crystal & symmetry & case & method & remark & result & expt. \\
\hline
D019 Mg3Y & - & neutral interstitial Mg, simulation box of 24 atoms & DFT (LDA) & - & D(E) averaged from about 0.4 eV below to about 0.4 eV above E_F 0.615 states/eV per atom & - \\
Hf3Zr2SSe9 & P3m1, No. 156 & neutral missing Zr atom (site 2 of 2), simulation box of 45 atoms & r2SCAN+D3(BJ) & doubtful: the moment doesn't fit the electron count, so bands are partly filled on this k-mesh & total spin magnetic moment of the cell 2.304 μ_B; largest local magnetic moment (spin contribution) 0.309 μ_B & - \\
BaMg2AuAg & I4mm, No. 107 & (100) surface plane, 4.5 Å thick film & DFT-r2SCAN & - & vacuum work function 2.86 eV & - \\
4H-ZnS & - & Nb substituting for Zn (site 2 of 2), substituted fraction x = 1/16 & DFT-PBEsol & - & total spin magnetic moment of the cell 2.938 μ_B; largest local magnetic moment (spin contribution) 1.486 μ_B & - \\
Ga7AlSiAs7 & P1, No. 1 & long dopant–dopant distance & DFT-HSE06 & doubtful: it includes the strain energy of another functional's geometry & energy of the pair relative to the two isolated defects 0.091 eV & - \\
V2WFe & Fm-3m & Nb substituting for V, 1 in 16 & rev-vdW-DF2 & doubtful: it includes the strain energy of another functional's geometry & substitution energy 0.55 eV & - \\
AuAgIn4 & P4/mmm, No. 123 & - & PET-MAD-S 1.6 (machine-learned potential) & - & heat of formation -0.16 eV atom⁻¹ & - \\
La2Ir4ZnGe3 & P-4m2, No. 115 & - & HISS & - & D(E) averaged from about 0.4 eV below to about 0.4 eV above E_F 0.428 states/eV per atom & - \\
NbRh & P2_1/m, No. 11 & - & HSE03 & - & calculated bandgap 0.00 eV & NbRh (phase not stated): band gap 0 eV (a metal, no gap) \\
HfPdZn2 & F-43m, No. 216 & (110) surface plane, 4.4 Å thick film & DFT-r2SCAN & - & surface energy σ 1.47 J m-2 & - \\
Co5Ni2Ge4 & P3m1 & - & optPBE-vdW & - & D(E) averaged from about 0.4 eV below to about 0.4 eV above E_F 0.912 states/eV per atom; near-E_F spin polarization -27.12 %; largest local magnetic moment (spin contribution) 1.269 μ_B & - \\
Cu5GaAl2 & I4/mmm, No. 139 & (100) surface plane, 10.5 Å thick film & N12 & - & vacuum work function 4.45 eV & - \\
BaBi2O6 & Fddd & (010) surface, 6.1 Å film & optPBE-vdW & doubtful: it includes the strain energy of another functional's geometry & surface energy σ 0.81 J m-2 & - \\
Hf3MnIr2 & P4/mmm, No. 123 & (110) surface plane, 6.9 Å thick film & DFT-PBEsol & - & vacuum work function 4.23 eV & - \\
Y2C & Fd-3m, No. 227 & - & DFT-HSE06 & - & calculated bandgap 0.00 eV & Y2C (R-3m): band gap 0 eV (metallic, no gap) \\
NbCoNiAl & F-43m, No. 216 & (110) surface plane, 10.4 Å thick film & DFT-r2SCAN & doubtful & vacuum work function 4.43 eV & - \\